Compound  Space group  Functional  Result  experiment
WRh3 (0001)  No. 194  RPBE  adsorption energy of O by RPBE -0.80 eV  -
EuLu2O4 (1 0 0)  No. 62  DFT (r2SCAN)  surface energy 1.17 J/m2  -
Mg16B144PN15  R3m  DFT (r2SCAN)  volume 8.0 Å³/atom  -
Ti2Be3Zn (20-23)  No. 194  DFT (r2SCAN)  surface energy 2.39 J/m2  -
γ-boron  -  r²SCAN+rVV10  shear modulus 249 GPa; Young's modulus 547 GPa  B (phase not stated): shear modulus 201 GPa (ceramic, ultrasonic velocity); B (rhombohedral, R-3m): Young's modulus 441 GPa
CdC2Se2O6F6  R-3  HSE06+D3  formation energy -1.12 eV/atom  -
Fe8Al (0 0 1)  No. 139  DFT (r2SCAN)  surface energy 2.27 J/m2  -
AgCd2AlSe4  No. 121  DD-r²SCANH with spin-orbit coupling  excess of the least direct gap over the band gap by DD-r2SCANH 0.00 eV  -
mercuric chromate  No. 63  derived from HSE06, and from the study of doping limits (r²SCAN, against HSE06's band edges)  span between the two doping limits 1.42 eV  -
LiCuAl2Te4 (1 0 2)  No. 82  DFT (r2SCAN)  surface energy 0.43 J/m2  -
ScInTe3  Cmc21  DFT (r2SCAN)  formation energy -0.93 eV/atom  -
gadolinium oxyhydride  No. 62  DFT (r2SCAN)  bulk modulus 118 GPa  -
Ba2ZnMoO6  Fm-3m  DFT (r2SCAN)  bulk modulus 141 GPa  -
TcIr3 (0001)  No. 194  RPBE  adsorption energy of whole O2 in RPBE -1.18 eV  -
CaSn2P2  No. 166  vdW-DF3-opt2  volume 24.5 Å³/atom  -
tricalcium aluminate  No. 161  DFT (r2SCAN)  formation energy -3.25 eV/atom  Ca3Al2O6 (Pa-3): formation enthalpy -861 kcal/mol, or -3.39 eV/atom (298 K)